Calculated properties

At the r2SCAN on r2SCAN+rVV10 geometries level, a surface Si atom (bonded to 3 N, and to O of the adsorbate; 1.7 Å below the adsorbate-free surface's top heavy atom) beside reacted O2 (split into O (on Si) and H2NO (with NH2 from the slab, with no bond to the surface)) on β-Si3N4(10-10) with 4.5 NH2 and 4.5 NH per nm² (coverage 0.76 per nm²) (remark: other products may be lower) shows a Bader charge of Si (ground state) of 3.10 e and a Bader charge of Si (with the core hole, counting its charge) of 3.13 e.